{"formula": "TiTa", "sg": "Cmmm", "xc": "DFT-r2SCAN", "V/N [Å^3/atom]": 18}
{"formula": "Sr2PtNiO6", "sg": "R-3", "xc": "DFT-PBEsol", "V/N [Å^3/atom]": 12}
{"formula": "Zr3N2", "sg": "R3m", "xc": "DFT-r2SCAN", "V/N [Å^3/atom]": 15}
{"formula": "Pd6Ga6AlCd2", "sg": "R-3", "xc": "optPBE-vdW", "V/N [Å^3/atom]": 18}
{"formula": "Hf3Ni2Zn9", "sg": "Immm", "xc": "DFT-PBEsol", "V/N [Å^3/atom]": 15}
{"formula": "CsMgTlCl6", "sg": "P312", "xc": "PET-MAD-S 1.6+D3(BJ) (machine-learned potential)", "V/N [Å^3/atom]": 32}
{"formula": "KSrBr3", "sg": "Cmcm", "xc": "DFT-r2SCAN", "V/N [Å^3/atom]": 36}
{"formula": "Y6Ga2O", "sg": "Fm-3m", "xc": "SevenNet-l3i5 (machine-learned potential)", "V/N [Å^3/atom]": 23}
{"formula": "HfZrTaTe6", "sg": "Cm", "xc": "HSE06+D3(BJ)", "V/N [Å^3/atom]": 26}
{"formula": "Co2Zn2SnGe", "sg": "Amm2", "xc": "MACE-MPA-0 (machine-learned potential)", "V/N [Å^3/atom]": 16}
{"formula": "Sc2In2GaN5", "sg": "Immm", "xc": "DFT-PBEsol", "V/N [Å^3/atom]": 11}
{"formula": "BaNi2Ge", "sg": "R-3m", "xc": "DFT-PBEsol", "V/N [Å^3/atom]": 20}
{"formula": "Co5Pd", "sg": "P-3m1", "xc": "PET-OMat-S (machine-learned potential)", "V/N [Å^3/atom]": 12}
{"formula": "Cs2BaCd2Se4", "sg": "C2/m", "xc": "DFT-PBEsol", "V/N [Å^3/atom]": 34}
{"formula": "La4Y3AlO12", "sg": "P-1", "xc": "DFT-r2SCAN", "V/N [Å^3/atom]": 14}
{"formula": "BaSn2Te3", "sg": "C2/c", "xc": "DFT (LDA)", "remark": "doubtful", "V/N [Å^3/atom]": 34}
{"formula": "Ti5In", "sg": "Amm2", "xc": "MACE-MPA-0 (machine-learned potential)", "V/N [Å^3/atom]": 18}
{"formula": "SnSi3O8", "sg": "P3m1", "xc": "DFT-PBEsol", "V/N [Å^3/atom]": 20}
{"formula": "AuCu5", "sg": "P-62m", "xc": "DFT-PBEsol", "V/N [Å^3/atom]": 12}
{"formula": "NbMo5", "sg": "C2/m", "xc": "PET-OMAD-S (machine-learned potential)", "V/N [Å^3/atom]": 16}
{"formula": "Cu2TeCl6", "sg": "R-3", "xc": "HSE06+D3", "V/N [Å^3/atom]": 25}
{"formula": "CsCuCoS2", "sg": "I-4m2", "xc": "MACE-MPA-0 (machine-learned potential)", "V/N [Å^3/atom]": 22}
{"formula": "CsVSe2", "sg": "C2/c", "xc": "DFT-r2SCAN", "V/N [Å^3/atom]": 35}
{"formula": "D022 NbAl3", "xc": "SevenNet-0 (machine-learned potential)", "V/N [Å^3/atom]": 16}